Computed values

Al on Y's site next to N on O's site in cubic Y2O3 (Ia-3) (charge +4, C1 symmetry, atom: the defect's N, with 2 O, 1 Al and 2 Y as neighbours) was studied in r2SCAN, where its maximum eigenvalue of the atom's 3×3 on-site Hessian block (all other atoms frozen) equals 49.0 eV/Å², its on-site force constant along the intermediate principal axis (all other atoms fixed) equals 29.1 eV/Å² and its lowest eigenvalue of the single-atom Hessian (all other atoms frozen) equals 6.23 eV/Å².
the loss of one F atom from adsorbed MoOF$_{4}$ to the Mo(110) surface, leaving MoOF$_{3}$* and F*, at a hydrogen precoverage of 10.7 atoms per nm² (1.12 nm² of surface per periodic cell) was studied in RPBE//rev-vdW-DF2 (remark: the saddle is mainly another motion than the bond's breaking), where its transition-state energy relative to the adsorbed reactant equals 0.32 eV, its transition-state energy relative to the gas-phase reactant equals -1.02 eV and its TS energy shift, covered minus clean surface, gas-referenced equals 0.62 eV.
Substitutional osmium on the aluminum site in wurtzite AlN (spin-polarized, total moment 2 μB at charge state -1 and 3 μB at charge state -2) was studied in HSE06 (remark: a lower electronic state was found; such values missed their lab check), where its relaxation energy in charge state -1, from the equilibrium geometry of charge state -2 equals 1.01 eV and its relaxation energy in charge state -2, from the equilibrium geometry of charge state -1 equals 1.35 eV.
An ordered monolayer of the carboxylic acid C12H25NO2 (R-COOH → RCOO* + H*, R = 11-aminoundecyl, H* on a surface anion) on wurtzite ZnO, clean (10$\bar{1}$0) surface (2.98 molecules/nm², 1 per cell) was studied in rev-vdW-DF2, where its gauche defect count of the molecular tails equals 0 per cell, its average number of bonds to the surface equals 2 per molecule and its average length of the bonds between the molecule's oxygen and surface zinc equals 2.02 Å.
Sb-substituted diamond (Fd-3m, Sb/(Sb+C) = 3.12%, Sb content 5.5×10²¹ cm⁻³) (periodic dopants in the neutral charge state, lattice vectors of the r2SCAN-relaxed undoped host, spin-orbit effects omitted) was studied in HSE06 on r2SCAN geometries (remark: not checked against measurements), where its free electrons per dopant equals 1 and its calculated forbidden energy gap of the dopant-free host equals 5.296 eV.
A vacancy–zinc defect pair (V$_{\mathrm{Ga}}$–Zn$_{\mathrm{Ga}}$) in Ga1 In1 O4 Zn1 (#10) (ordered cation arrangement, net magnetization 4 μB (q = +2), 3 μB (q = +1)) was studied in HISS (remark: the same atoms are lower as another defect; such values missed their lab check), where its relaxation energy in charge state +2, from the equilibrium geometry of charge state +1 equals 1.02 eV, its Huang-Rhys parameter for charge state +2, from the relaxed geometry of charge state +1 equals 43, its effective phonon energy ħΩ in charge state +2, along the +2/+1 configuration coordinate equals 20 meV, its relaxation energy in charge state +1, from the equilibrium geometry of charge state +2 equals 1.52 eV, its Huang-Rhys parameter for charge state +1, from the relaxed geometry of charge state +2 equals 48 and its effective phonon energy ħΩ in charge state +1, along the +2/+1 configuration coordinate equals 29 meV.
Within r2SCAN with HSE06 band edges, Ti on Al's site in luzonite Ga3AlAs4 (P-43m) (an ordered alloy, in the growth that favours it most, with chemical potentials relative to the elements of -2.13 eV for Ti and -1.25 eV for Al) (remark: the defect may not keep this charge in a larger cell; not checked against measurements) is found to have a formation energy (charge -2, Fermi level at VBM) of 5.56 eV.
Within RPBE on r2SCAN geometries, Li impurity in Mo1 N1 (#62) (Δμ$_{i}$ ≤ 0 and vacancy E$_{f}$ ≥ 0 as the only bounds on the rich limits, no limits from other compounds) (remark: not checked against measurements; the perfect host can distort, which makes this less sure; this route is in doubt) is found to have an equilibrium activation energy for diffusion by the interstitial mechanism, relative to its most stable site (Mo-rich limit) of 6.19 eV and an equilibrium activation energy for diffusion by the interstitial mechanism, relative to its most stable site (N-rich limit) of 6.63 eV.
Within HSE06, a 2% biaxially compression-strained free-standing 2H-WSe$_{2}$ monolayer carrying a single Cl adatom (remark: such sites, shapes and spins missed their lab check) is found to have a total spin magnetization for charge state +1 of 0.0 μ_B, a d(Cl–Se) to the nearest neighbour at q = +1 of 2.17 Å, a vertical height of Cl above the outermost atomic layer of the monolayer, charge state +1 of 1.99 Å, a Q$_{B}$(Cl) at q = +1 of -0.27 e, a total spin magnetization for charge state 0 of 1 μ_B and a d(Cl–Se) to the nearest neighbour at q = 0 of 2.58 Å.
Within rev-vdW-DF2, the surface reaction SiH$_{2}$Cl$_{2}$(ads) → SiHCl$_{2}$(ads) + H(ads) on Ni/Si-terminated NiSi(111) initially covered with PF$_{3}$ at 2.6 per nm² (1.16 nm² of surface per periodic cell) (remark: this method missed its lab check on clean surfaces' barriers; the barrier may be too high, as the path starts above the reactants' lowest state; the layer rearranges into a higher form than its reference, and a lower one may exist) is found to have a transition-state energy relative to the adsorbed reactant of 0.67 eV, a reverse activation barrier from the separately adsorbed products of 1.98 eV and a transition-state energy relative to the gas-phase reactant of 0.31 eV.
Within PBEsol, an In adatom on Al(111) (remark: the same calculation in r2SCAN+rVV10 missed its lab check on metal adatoms) is found to have an adsorption energy relative to the free atom (negative = bound) of -2.510 eV.
Co on Hf's site in monoclinic HfO2 (P21/c) (charge -2, 3 unpaired electrons, no free-carrier scattering, averaged over directions) was studied in r2SCAN + T-matrix and Boltzmann transport (remark: this method missed its lab check on dopants that give free carriers; the defect's scattering is probably a little low; leaves out scattering by the defect's spin or reorientation; the host's anharmonic force constants fit less well than usual), where its defect concentration at which κ$_{latt}$(300 K) is 10% below its defect-free value equals 6.6e+19 per cm³ and its defect concentration at which κ$_{latt}$(300 K) is 50% below its defect-free value equals 9.6e+20 per cm³.
As on Si's site next to N on C's site in 4H-SiC (P63mc) (in its lowest form at each charge) was studied in HSE06 (remark: the pair may not be bound; a charge isn't stable at this strain; not checked against measurements), where its (+2/+1) charge transition level above the VBM at -1.5% hydrostatic volume change equals 1.856 eV and its (+2/+1) charge transition level above the VBM at -2% biaxial strain in the (001) plane equals 1.928 eV.
the gas-phase ligand exchange Co(CH2CHCH2)(CO)3 + TiCl4 → CoCl(CO)3 + Ti(CH2CHCH2)Cl3 was studied in ωB97M-V//ωB97X-D3(BJ), where its κ$_{Eckart}$ at 100 °C for the highest TS on the triplet path equals 1, its κ$_{Eckart}$ at 200 °C for the highest TS on the triplet path equals 1, its κ$_{Eckart}$ at 300 °C for the highest TS on the triplet path equals 1 and its κ$_{Eckart}$ at 400 °C for the highest TS on the triplet path equals 1.
A surface Ru atom (bonded to O and 9 Ru, and to Zn of the adsorbate; 1.2 Å below the adsorbate-free surface's top heavy atom) beside intact adsorbed ZnEt2 on O(2×2)/Ru(0001) surface with hcp-site O at 1/4 ML coverage (coverage 0.57 × 10¹⁴ cm⁻²) was studied in r2SCAN on r2SCAN+rVV10 geometries (remark: at best metastable, as a reacted form is lower), where its Ru Bader charge (ground state) equals 0.17 e and its Bader charge of Ru with the core hole (hole charge included) equals -0.14 e.
Within CCSD(T)//ωB97X-D3(BJ), the gas-phase dissociation SePhCl → SeCl + Ph (remark: not checked against measurements) is found to have a bond dissociation energy D_0 of 3.14 eV.
F on N's site next to In on Ga's site in wurtzite GaN (P63mc) (charge 0, atom: In with 3 N at 2.17 to 2.19 Å, 1 F at 2.74 Å and 1 Ga at 2.80 Å, part of the defect) was studied in HSE06 ΔSCF on r2SCAN geometries (remark: such values missed their lab check, which had only other elements), where its ΔE$_{B}$(In 3d) relative to In_Ga (q = 0) equals -0.51 eV.
Within DD-RSH-CAM, Nb on Ga's site in CuAu-ordered GaAlAs2 (P-4m2) (an ordered alloy) (remark: less sure for a partly filled d or f shell; a charge may not be stable) is found to have a charge-state transition level (+2/+1) referenced to the VBM of 0.02 eV and a charge-state transition level (+2/+1) under the CBM of 1.99 eV.
Within LAK on r2SCAN geometries, the F-43m phase of AlAs with Sn-for-Al substitution at 6.25% of the Al positions (doping level 1.4×10²¹ cm⁻³) (periodic dopants in the neutral charge state, lattice vectors of the r2SCAN-relaxed undoped host, spin-orbit effects omitted) (remark: not checked against measurements; its carriers are neither clearly free nor bound) is found to have a projection of the CBM state onto Sn of 8.9 % and a minority-spin CBM minus majority-spin CBM of 0.032 eV.
Within LDA, Al$_{0.67}$Sc$_{0.33}$N in the zinc blende structure with zinc occupying 4.17% of the cation sites and oxygen 4.17% of the anion sites (no applied stress, one SQS realization with cell contents Al$_{30}$Sc$_{16}$Zn$_{2}$N$_{46}$O$_{2}$) (remark: not checked against measurements) is found to have a relative energy (wurtzite phase = 0) of 105.3 meV per formula unit.
Within r2SCAN, an As dangling bond (backed by two Ga) near the interface of Al2O3 on As-terminated GaAs(001) (0.7 Å into the GaAs from interface 1, the upper As-terminated (001) face of GaAs against Al2O3, total charge +1, reaction: As-H → bare As + H in a nearby bond) (remark: one path at one site in one model; the bonds that change differ from those named; not checked against measurements) is found to have a reaction energy, ΔE of 0.86 eV.
the splitting of CH$_{3}$N(CH$_{3}$)CHCH* into N(CH$_{3}$)$_{2}$* and C$_{2}$H$_{2}$* on the NiAl(100) surface with aluminum as the outermost layer was studied in RPBE//rev-vdW-DF2, where its transition-state energy relative to the adsorbed reactant equals 0.46 eV.
an H-occupied O vacancy in amorphous In-Ti oxide with In:Ti = 5:1 (average over 3 sites with 4 In around the site) was studied in HSE06 (remark: a learned potential made the glass; not checked against measurements; in r2SCAN it would probably ionise first at some sites), where its ΔE‡ of the lowest-barrier hop from H on metal to hydroxyl, defect charge +1 equals 1.13 eV.
Within LAK on r2SCAN geometries, a Zn atom (bonded to 4 O; 4.00 Å from the defect) at an O vacancy (charge 0; the missing O was bonded to 4 In; nearest metals In at 1.8 Å, In at 2.1 Å, In at 2.2 Å, In at 2.8 Å and In at 3.5 Å) in In-Ga-Zn oxide (amorphous, 4:1:1 metal atomic ratio) (remark: such values missed their lab check; a learned potential made the glass; includes a lasting rearrangement of the glass) is found to have a ⁶⁷Zn C_Q of -22.1 MHz.